Simulation summary

In the lab, unstrained Ga1 Sb1 (cubic, F-43m) shows a thermal conductivity of 0.35 W/(cm K), or 35 W/(m K) (298 K). Within r²SCAN, Ga1 Sb1 (+1.2% shear strain between [001] and [110]) is found to have a minimum optical phonon frequency ω_min at the Γ point (imaginary modes negative) of 221.6 1/cm, a directionally averaged lattice thermal conductivity κ_L at 300 K of 37.80 W/mK and a κ_l,avg (300 K, no isotope scattering) of 38.76 W/mK.

Within HSE, orthorhombic Al3 In1 Sb4 [Pmm2] is found to have a minimum optical phonon frequency ω_min at the Γ point (imaginary modes negative) of 49.78 1/cm.

Within vdW-DF2, CsRbLi4BiSb [Pmm2] (at 4 GPa) is found to have a minimum optical phonon frequency ω_min at the Γ point (imaginary modes negative) of 46.00 1/cm.

Within SevenNet-0 (machine-learned potential), tetragonal Cs1 Nb1 Rb2 S4 [I-42m] (remark: doubtful: it relaxed to a cell whose proportions differ from the given one's by over 8%) is found to have a minimum optical phonon frequency ω_min at the Γ point (imaginary modes negative) of 44.80 1/cm.

monoclinic In2 P1 Sb1 [Cm] was studied in GGA-PBEsol, where its minimum optical phonon frequency ω_min at the Γ point (imaginary modes negative) equals 33.56 1/cm.

β-Mg2Si (-1% biaxial strain in the (001) plane) was studied in r²SCAN, where its minimum optical phonon frequency ω_min at the Γ point (imaginary modes negative) equals 263.4 1/cm.

Within SevenNet-0 (machine-learned potential), cubic La3 O1 Sn1 [Pm-3m] (-1.6% biaxial strain in the (001) plane) is found to have a minimum optical phonon frequency ω_min at the Γ point (imaginary modes negative) of 34.32 1/cm.

Within PET-OMat-S (machine-learned potential), monoclinic C1 Ca2 Cu2 Ge2 [C2/m] is found to have a minimum optical phonon frequency ω_min at the Γ point (imaginary modes negative) of 79.43 1/cm.

cubic Ga1 Li3 [Fm-3m] (-3.6% biaxial strain in the (110) plane) was studied in r²SCAN, where its minimum optical phonon frequency ω_min at the Γ point (imaginary modes negative) equals 208.0 1/cm.

SrSnN [P4/nmm] was studied in HSE, where its minimum optical phonon frequency ω_min at the Γ point (imaginary modes negative) equals 81.60 1/cm.

Within r²SCAN, tetragonal Bi2 Cd1 Si1 [I-42d] (+2% uniaxial strain along [100], other dimensions held) is found to have a minimum optical phonon frequency ω_min at the Γ point (imaginary modes negative) of 19.09 1/cm.

orthorhombic Pd1 Pt1 Zr2 [Cmmm] was studied in PET-MAD-S 1.6 (machine-learned potential), where its minimum optical phonon frequency ω_min at the Γ point (imaginary modes negative) equals 22.81 1/cm.

Within PET-OMAD-S (machine-learned potential), monoclinic Hf1 Pt1 S8 Sn2 [C2/m] (+3% biaxial strain in the (100) plane, other dimensions held) is found to have a minimum optical phonon frequency ω_min at the Γ point (imaginary modes negative) of -39.98 1/cm.

Within GGA-PBEsol, tetragonal Hf1 Li1 Ti1 [P4/nmm] is found to have a minimum optical phonon frequency ω_min at the Γ point (imaginary modes negative) of 55.95 1/cm.

tetragonal O6 Ru1 Sr2 Ti1 [I4/m] (at 5 GPa) was studied in SevenNet-l3i5 (machine-learned potential), where its minimum optical phonon frequency ω_min at the Γ point (imaginary modes negative) equals 21.58 1/cm.

Within GGA-PBEsol, cubic Ga1 Ta1 Ti1 W1 [F-43m] is found to have a minimum optical phonon frequency ω_min at the Γ point (imaginary modes negative) of 147.0 1/cm.

Within GGA-PBEsol, cubic F6 Ir1 Na1 Tl2 [Fm-3m] is found to have a minimum optical phonon frequency ω_min at the Γ point (imaginary modes negative) of 13.61 1/cm, an average electronic part of the relative permittivity of 3.309, a n_avg (long-wavelength limit, mean over directions) of 1.819 and an optical anisotropy Δn (n_e − n_o) of 0.000.

Mg2Rh3In [Cmmm] was studied in DFT-LDA, where its minimum optical phonon frequency ω_min at the Γ point (imaginary modes negative) equals 78.17 1/cm.

Ti6O [P-31m] (+3.6% uniaxial strain along [0001], other dimensions held) was studied in HSE, where its minimum optical phonon frequency ω_min at the Γ point (imaginary modes negative) equals 165.2 1/cm.

rhombohedral Al1 N2 Sc1 [R-3m] (at 7.5 GPa) was studied in GGA-PBEsol, where its minimum optical phonon frequency ω_min at the Γ point (imaginary modes negative) equals 234.3 1/cm, its directionally averaged lattice thermal conductivity κ_L at 300 K equals 36.77 W/mK, its lattice thermal conductivity perpendicular to the c axis at 300 K equals 37.13 W/mK, its lattice thermal conductivity κ_L along c at 300 K equals 36.06 W/mK and its κ_l,avg (300 K, no isotope scattering) equals 36.78 W/mK.

HgZn3Se2Te2 [R3m] (+2% uniaxial strain along [1-100], other dimensions held) was studied in GGA-PBEsol, where its minimum optical phonon frequency ω_min at the Γ point (imaginary modes negative) equals 21.27 1/cm.

orthorhombic Pd2 W1 [Immm] was studied in EAM (force field), where its minimum optical phonon frequency ω_min at the Γ point (imaginary modes negative) equals 83.17 1/cm.

orthorhombic Cu1 Ni1 Ru1 Ta1 [Pmmm] (-2.4% biaxial strain in the (001) plane, other dimensions held) was studied in PET-OMat-S (machine-learned potential), where its minimum optical phonon frequency ω_min at the Γ point (imaginary modes negative) equals 143.6 1/cm.

rhombohedral Au1 Mg4 Pd2 Rh1 [R-3m] (+2% uniaxial strain along [0001], other dimensions held) was studied in PET-MAD-S 1.6 (machine-learned potential), where its minimum optical phonon frequency ω_min at the Γ point (imaginary modes negative) equals 72.55 1/cm.